{"compound": "La2ScPd4Sb3", "space_group": "C222", "system": "strontium replacing lanthanum, 1 in 6", "method": "HSE06", "electronic DOS in a window of about ±0.4 eV centered on the Fermi energy [states/eV per atom]": 0.370}
{"compound": "(100) In4GeS3 surface", "space_group": "Pmmn", "system": "11.1 Å film", "method": "r2SCAN", "mean nearest-neighbour distance [Å]": 2.625, "film thickness t from the outermost nuclear positions [Å]": 9.060, "minimum interatomic distance [Å]": 2.535}
{"compound": "TaNbMoWSe8", "space_group": "Pm", "method": "GFN1-xTB (tight binding)", "remark": "doubtful: it relaxed to a cell whose proportions differ from the given one's by over 8%", "volume [Å3/atom]": 18}
{"compound": "Hf4Bi5Sb3", "space_group": "Fmm2", "method": "PBEsol", "energy of mixing ΔE_mix (reference states: HfSb2 and HfBi2, both in space group P4/nmm) [meV atom⁻¹]": 4.377}
{"compound": "Mg6IrZn", "space_group": "I4/mmm", "system": "cadmium replacing zinc, 1 in 9", "method": "r2SCAN+rVV10+SOC", "remark": "doubtful: it includes the strain energy of another functional's geometry", "substitution energy [eV]": 0.1}
{"compound": "(010) double perovskite Ca2FeReO6 surface", "system": "8.3 Å film", "method": "r2SCAN", "remark": "doubtful", "CBM depth below vacuum [eV]": 4.1}
{"compound": "SrMgAg", "space_group": "Pnma", "method": "PBEsol", "E_form [eV/atom]": -0.2}
{"compound": "TiFeAs", "space_group": "P-62m", "method": "LDA", "electronic DOS in a window of about ±0.4 eV centered on the Fermi energy [states/eV per atom]": 0.835}